Simulation summary

Task: estimate the HSE06 result for a vacancy of Hf in monoclinic HfO2 [P21/c] (net spin 0 μB at charge -2 and 1 μB at charge -3, in a metastable form at charge -2) (remark: one charge is never the lowest (negative U); such values missed their lab check).
Answer: Franck–Condon relaxation energy in charge state -3 after a vertical transition from charge state -2 4.53 eV